DFT results

According to MACE-MPA-0 (machine-learned potential), Al3Mn3SiGe2 (No. 38) has a volume of 12.6 Å³/atom. At the DFT-PBE level, tetragonal Fe2BaAs2 shows a formation energy of -0.56 eV/atom. According to B3PW91, C2H8ClN5O (No. 2) (at 6 GPa) has a calculated smallest direct gap of 6.027 eV. Experimentally, unstrained PtNb (phase not stated) has a band gap of 0 eV (a metal, no gap). At the DFT-r2SCAN level, PtNb (No. 10) (+1.12% shear strain between [001] and [010]) shows a calculated band gap of 0.00 eV. At the DFT-PBEsol level, GeSb2Te4 (R-3m) (+4.5% biaxial strain in the (0001) plane) shows a calculated band gap of 0.00 eV. At the DFT-PBEsol level, Li2HCl (R-3m) (+2% biaxial strain in the (0001) plane) shows a calculated band gap of 3.81 eV. According to mBEEF, Co4PtNi3 (C2/m) (-2.25% biaxial strain in the (100) plane) has a density of states within about 0.2 eV of the Fermi level of 0.953 states/eV per atom, a spin polarisation near the Fermi level of -67.48 % and a largest spin moment on one atom of 1.944 μB. At the DFT-PBEsol level, BiCsS2 (No. 160) shows a volume of 29.6 Å³/atom. At the DFT-r2SCAN level, Sr2AgAuBi2 (P-4m2) shows a volume of 30.4 Å³/atom. According to MACE-MPA-0 (machine-learned potential), Al4PtCo2 (No. 166) (remark: without LO-TO splitting) has a highest zone-center phonon frequency of 338 cm-1. According to DFT-HSE06, Mn5Fe2Ni7 (P4/mmm) (+1.2% biaxial strain in the (001) plane) has a calculated band gap of 0.00 eV. According to PBEsol+SOC, CoIrTi2 (No. 166) has a density of states within about 0.4 eV of the Fermi level of 0.810 states/eV per atom, a largest spin moment on one atom of 1.143 μB and a largest orbital moment on one atom, in size of 0.036 μB. At the MACE-MPA-0 (machine-learned potential) level, CuAu3Sc4 (No. 123) (+0.75% biaxial strain in the (001) plane) shows an energy relative to the unstrained cell of 0.817 meV/atom and a mean in-plane stress, positive in tension of 0.916 GPa. According to r2SCAN-L, TiMoAuAl5 (Pmm2) has a volume of 15.4 Å³/atom. According to DFT-HSE06, Al3Co2Fe7 (No. 12) (remark: doubtful: it includes the strain energy of another functional's geometry) has a formation energy of -0.16 eV/atom. According to LDA (VWN), KNiGaF6 (P312) (spins parallel) has a largest spin moment on one atom of 1.663 μB. According to rev-vdW-DF2, MnSe (P-3m1) (+2% biaxial strain in the (0001) plane, other dimensions held) has a net magnetic moment of 0.00 μB/atom. At the r2SCAN+D3(BJ) level, C12H8AgN5O3 (No. 5) (at 1 GPa) shows a longest distance from H to its first shell of neighbours of 1.082 Å and a change in volume of -5.660 %. According to PET-OMAD-S (machine-learned potential), SnCdK2Cl6 (No. 146) has a shear modulus (Hill average) of 7.69 GPa, a Young's modulus (Hill average) of 21.07 GPa, an elastic constant C11 of 41.99 GPa, an elastic constant C12 of 26.95 GPa, an elastic constant C13 of 22.19 GPa and an elastic constant C33 of 27.75 GPa. At the MACE-MPA-0 (machine-learned potential) level, AlCrF6 (No. 225) shows a shear modulus (Hill average) of 67.95 GPa, a Young's modulus (Hill average) of 169.3 GPa, an elastic constant C11 of 267.7 GPa, an elastic constant C12 of 32.60 GPa, an elastic constant C44 of 46.29 GPa and a Poisson's ratio (Hill average) of 0.246. At the DFT-PBEsol level, Pd6MnTa (No. 123) shows a longitudinal speed of sound in a polycrystal of 5.185 km/s, a transverse speed of sound in a polycrystal of 2.764 km/s and an elastic Debye temperature of 375.7 K. At the GW (G0W0 from PBEsol) level, MoWAs2Br2 (No. 156) (+1% biaxial strain in the (0001) plane) shows a calculated smallest direct gap of 1.227 eV. At the DFT-r2SCAN level, Mn5Pb3S8 (No. 156) (remark: not the ground state) shows a volume of 26.3 Å³/atom. At the DFT-PBEsol level, InMoF6 (No. 225) shows a volume of 17.4 Å³/atom. At the DFT-HSE06 level, SnVTa2Se8 (No. 156) (-1% uniaxial strain along [11-20]) shows a net magnetic moment of 0.11 μB/atom. At the WC level, Al7Cu2Nb2Ta (No. 8) (remark: doubtful: it includes the strain energy of another functional's geometry) shows a formation energy of -0.23 eV/atom. At the B3PW91 level, BiBa2SbO6 (No. 8) shows a calculated smallest direct gap of 2.014 eV and a median energy of the optical transitions of 7.741 eV. At the SevenNet-l3i5 (machine-learned potential) level, Ag2CdSiSe3Te (Cm) (at 0.5 GPa) shows a shear modulus (Hill average) of 11.31 GPa, a Young's modulus (Hill average) of 31.29 GPa, a Poisson's ratio (Hill average) of 0.384, a longitudinal speed of sound in a polycrystal of 3.327 km/s, a transverse speed of sound in a polycrystal of 1.445 km/s and an elastic Debye temperature of 160.7 K. According to SevenNet-l3i5 (machine-learned potential), Ga6Sr4O12S (No. 217) has a lowest optical phonon at the zone centre (negative if imaginary) of 27.70 cm⁻¹. According to DFT-PBEsol, Sn4Ru6Pd (No. 156) (at 9 GPa) (remark: doubtful: the run may have ended in a false, metastable or unconverged electronic or spin state) has a spin polarisation near the Fermi level of -1.31 %. According to SevenNet-0 (machine-learned potential), CdNaAsO4 (No. 82) has a shear modulus (Hill average) of 14.21 GPa, a Young's modulus (Hill average) of 37.43 GPa, an elastic constant C11 of 49.29 GPa, an elastic constant C12 of 27.97 GPa, an elastic constant C13 of 27.09 GPa and an elastic constant C33 of 45.02 GPa. At the MACE-MPA-0 (machine-learned potential) level, Mg4CdBeS6 (P2/m) shows a formation energy of -1.06 eV/atom.